Simulation summary

Pt2SSe2Te in Pm, As incorporated on the Te sublattice, 12.5% As-doped / PBE+D3(BJ) / electronic DOS in a window of about ±0.4 eV centered on the Fermi energy: 0.279 states/eV per atom
tungsten tantalum sulfide (WTaS4) in P-3m1 / DFT (LDA) / electronic DOS in a window of about ±0.4 eV centered on the Fermi energy: 0.323 states/eV per atom
titanium aluminum nitride (Ti2AlN) in P6_3/mmc, Ga incorporated on the Al sublattice, 12.5% Ga-doped / DFT (LDA) / electronic DOS in a window of about ±0.4 eV centered on the Fermi energy: 0.446 states/eV per atom
lanthanum copper oxide (La2CuO4) in Cmce / r2SCAN+SOC / electronic DOS in a window of about ±0.4 eV centered on the Fermi energy: 0.136 states/eV per atom
B4N3As in Pmm2, Zn incorporated on the B sublattice (next to 3 N), 1 in every 16 substituted / DFT (r2SCAN) / electronic DOS in a window of about ±0.4 eV centered on the Fermi energy: 0.034 states/eV per atom
tantalum molybdenum chromium nitride (TaMo2CrN4) in P-6m2, neutral vacancy on the Ta sublattice, supercell size: 32 atoms / DFT (LDA) (remark: doubtful: the average over energy may be far from the value at the Fermi level itself, and can even change the other way) / electronic DOS in a window of about ±0.4 eV centered on the Fermi energy: 0.547 states/eV per atom
PdCo3Ni3AgIn4 in Pm / DFT-PBE / electronic DOS in a window of about ±0.4 eV centered on the Fermi energy: 0.961 states/eV per atom / spin polarization near EF: -39.70 % / max. atomic spin moment ms: 1.526 Bohr magnetons
tungsten molybdenum silicide (WMoSi4) in Fddd, Pb incorporated on the Mo sublattice, 1 in every 4 substituted / DFT-PBEsol / electronic DOS in a window of about ±0.4 eV centered on the Fermi energy: 0.335 states/eV per atom
CV2 in P-3m1, neutral O in an interstitial position, supercell size: 27 atoms / WC / electronic DOS in a window of about ±0.4 eV centered on the Fermi energy: 0.532 states/eV per atom
Ca2Sc2CP2 in P-6m2, Ge substituting for P, 12.5% Ge / SCAN / electronic DOS in a window of about ±0.4 eV centered on the Fermi energy: 0.273 states/eV per atom
WC-type molybdenum monocarbide, neutral N in an interstitial position, supercell size: 36 atoms / DFT-PBE / electronic DOS in a window of about ±0.4 eV centered on the Fermi energy: 0.228 states/eV per atom
magnesium copper oxide (MgCuO2) in I4_1/amd / DFT (LDA) / electronic DOS in a window of about ±0.4 eV centered on the Fermi energy: 0.376 states/eV per atom
tin telluride (SnTe5), freestanding sheet / DFT-PBE / electronic DOS in a window of about ±0.4 eV centered on the Fermi energy: 0.407 states/eV per atom
WNi in P4/mmm, neutral Ni vacancy, 32-atom cell / DFT-PBEsol / electronic DOS in a window of about ±0.4 eV centered on the Fermi energy: 0.873 states/eV per atom
zirconium vanadium sulfide (ZrVS4) in P-6m2, Cl incorporated on the S sublattice (next to 3 Zr), +1% biaxial strain in the (0001) plane, 1/16 doping / DFT (r2SCAN) / electronic DOS in a window of about ±0.4 eV centered on the Fermi energy: 0.310 states/eV per atom / spin polarization near EF: 3.57 % / total magnetization of the cell: 3.35 Bohr magnetons / max. atomic spin moment ms: 1.084 Bohr magnetons
NbSe2, sheet / DFT (r2SCAN) (remark: doubtful) / electronic DOS in a window of about ±0.4 eV centered on the Fermi energy: 0.689 states/eV per atom
intermetallic Ta2NbAl9 in C2/m / DFT (LDA) / electronic DOS in a window of about ±0.4 eV centered on the Fermi energy: 0.166 states/eV per atom
intermetallic MgYAg in P31m, Ga incorporated on the Ag sublattice (9-fold site), 1 in every 9 substituted / DFT (r2SCAN) / electronic DOS in a window of about ±0.4 eV centered on the Fermi energy: 0.755 states/eV per atom
hafnium zirconium nitride (HfZr5N6) in P-6m2, C incorporated on the N sublattice (site 1 of 3), 5.56% C-doped / DFT-PBEsol / electronic DOS in a window of about ±0.4 eV centered on the Fermi energy: 0.259 states/eV per atom
CsCl-type ruthenium monoaluminide, neutral antisite Al on the Ru sublattice, supercell size: 32 atoms / DFT-PBEsol / electronic DOS in a window of about ±0.4 eV centered on the Fermi energy: 0.644 states/eV per atom
calcium palladium germanide (CaPd2Ge2) in I4/mmm, Sr incorporated on the Ca sublattice, 1 in every 5 substituted / DFT (r2SCAN) / electronic DOS in a window of about ±0.4 eV centered on the Fermi energy: 0.496 states/eV per atom
SnGe4 in C2/m, neutral Sn-on-Ge antisite (site 2 of 4), 30-atom cell / DFT (r2SCAN) / electronic DOS in a window of about ±0.4 eV centered on the Fermi energy: 0.032 states/eV per atom
intermetallic Li2Mg in I4/mmm / DFT (LDA) / electronic DOS in a window of about ±0.4 eV centered on the Fermi energy: 0.472 states/eV per atom
Hf7ZrCN7 in P1, neutral N vacancy (site 6 of 7), 32-atom cell / DFT-PBE / electronic DOS in a window of about ±0.4 eV centered on the Fermi energy: 0.252 states/eV per atom